Task: estimate the LAK result for Ru2BiO6 (P-31m) (ε_biax = +3% in the (0001) plane, all other strains zero) (remark: doubtful: the average over energy may be far from the value at the Fermi level itself, and can even change the other way).
Answer: density of states within about 0.2 eV of the Fermi level 0.776 states/eV per atom

Q: What does AM05 give for La3SnN2 (I4/mmm) (at a pressure of 3 GPa)?
A: The density of states within about 0.2 eV of the Fermi level is 0.537 states/eV per atom.

Task: estimate the optB86b-vdW result for Cu7Pb (I4/mmm) (at the lattice parameters of Fe7Pb).
Answer: density of states within about 0.2 eV of the Fermi level 0.296 states/eV per atom

Q: What does OFR2 give for AuMgBi (P3m1)?
A: The density of states within about 0.2 eV of the Fermi level is 0.389 states/eV per atom and the mean Fermi velocity is 8.433 10⁵ m/s.

Task: estimate the r2SCAN result for Ca2Pt2In (C2/c) ((100)-plane biaxial strain: +1.5%).
Answer: density of states within about 0.2 eV of the Fermi level 0.327 states/eV per atom, energy relative to the unstrained cell 3.491 meV/atom and mean in-plane stress, positive in tension 1.619 GPa

Task: estimate the r2SCAN+rVV10 result for VMoSi3C5 (P3m1) (at the lattice parameters of TaMoSi3C5).
Answer: density of states within about 0.2 eV of the Fermi level 0.298 states/eV per atom

Task: estimate the PBEsol+U+SOC result for Ca2PtCuAl4 (Amm2) (at the lattice parameters of Ba2PtCuAl4).
Answer: density of states within about 0.2 eV of the Fermi level 0.460 states/eV per atom

Task: estimate the OFR2 result for Y5Cu4Al (P4/mmm) (at the lattice parameters of Sc5Cu4Al).
Answer: density of states within about 0.2 eV of the Fermi level 0.489 states/eV per atom

Task: estimate the HSE12s result for Ca3CuN2O (P4/mmm) (uniaxially strained by +1% along [001]).
Answer: density of states within about 0.2 eV of the Fermi level 0.441 states/eV per atom, energy relative to the unstrained cell 0.972 meV/atom and uniaxial stress, positive in tension 2.061 GPa

Task: estimate the r2SCAN result for Co2Pt4Ni3 (C2/m).
Answer: density of states within about 0.2 eV of the Fermi level 0.767 states/eV per atom, spin polarisation near the Fermi level -60.19 % and largest spin moment on one atom 2.110 μB

Q: What does LDA give for Pd2AgCu2In (P-6m2) (at 4 GPa)?
A: The density of states within about 0.2 eV of the Fermi level is 0.347 states/eV per atom.

Q: What does PBEsol give for LaNiAl (P-62m) (+2.4% biaxial strain in the (0001) plane)?
A: The density of states within about 0.2 eV of the Fermi level is 0.783 states/eV per atom, the energy relative to the unstrained cell is 4.989 meV/atom and the mean in-plane stress, positive in tension is 1.357 GPa.

Task: estimate the LDA result for Ti4Ru (R-3m).
Answer: density of states within about 0.2 eV of the Fermi level 1.054 states/eV per atom

Q: What does AM05 give for rock-salt TaC (Fm-3m) (-2.4% biaxial strain in the (111) plane)?
A: The density of states within about 0.2 eV of the Fermi level is 0.300 states/eV per atom and the mean Fermi velocity is 9.794 10⁵ m/s.

Q: What does LDA (VWN) give for VSiSe (P4/nmm) (at the lattice parameters of NbSiSe)?
A: The density of states within about 0.2 eV of the Fermi level is 0.579 states/eV per atom.

Task: estimate the r2SCAN+SOC result for WCo3 (P-6m2).
Answer: density of states within about 0.2 eV of the Fermi level 0.927 states/eV per atom, largest spin moment on one atom 1.898 μB and largest orbital moment on one atom, in size 0.110 μB

Q: What does r2SCAN give for ordered Cs0.5Rb0.5CdBi (P4mm)?
A: The density of states within about 0.2 eV of the Fermi level is 0.090 states/eV per atom, the shear modulus (Hill average) is 8.38 GPa, the Young's modulus (Hill average) is 21.66 GPa, the elastic constant C11 is 36.84 GPa, the elastic constant C12 is 9.72 GPa and the elastic constant C13 is 11.16 GPa.

Task: estimate the LDA result for TaMo2S3Se3 (Cm).
Answer: density of states within about 0.2 eV of the Fermi level 0.355 states/eV per atom

Q: What does HSE06 give for Sc2CoGaGe (C2/m) (uniaxially strained by -4.5% along [100])?
A: The density of states within about 0.2 eV of the Fermi level is 0.391 states/eV per atom.

Q: What does rVV10 give for Zr2TaS5Te (Cm) (-0.5% biaxial strain in the (001) plane) (remark: doubtful)?
A: The density of states within about 0.2 eV of the Fermi level is 0.467 states/eV per atom.

Q: What does r2SCAN give for Nb3Ta2Mo2 (R-3m) (at the lattice parameters of Nb3Ru2Mo2)?
A: The density of states within about 0.2 eV of the Fermi level is 0.848 states/eV per atom, the shear modulus (Hill average) is 65.40 GPa, the Young's modulus (Hill average) is 182.0 GPa, the elastic constant C11 is 350.9 GPa, the elastic constant C12 is 243.9 GPa and the elastic constant C13 is 239.7 GPa.

Task: estimate the LDA result for PuGa2 (P6/mmm) ((11-20)-plane biaxial strain: +0.75%).
Answer: density of states within about 0.2 eV of the Fermi level 2.413 states/eV per atom, mean Fermi velocity 1.255 10⁵ m/s, spin polarisation near the Fermi level 72.53 % and largest spin moment on one atom 5.111 μB

Task: estimate the LDA result for PdCu2Ag (P4/mmm).
Answer: density of states within about 0.2 eV of the Fermi level 0.273 states/eV per atom, mean Fermi velocity 8.599 10⁵ m/s, shear modulus (Hill average) 52.30 GPa, Young's modulus (Hill average) 143.1 GPa, elastic constant C11 248.2 GPa and elastic constant C12 130.0 GPa

Task: estimate the WC result for Ba3BiO (Pm-3m) (ε_biax = +2% in the (111) plane, all other strains zero).
Answer: density of states within about 0.2 eV of the Fermi level 0.502 states/eV per atom, energy relative to the unstrained cell 7.760 meV/atom and mean in-plane stress, positive in tension 1.855 GPa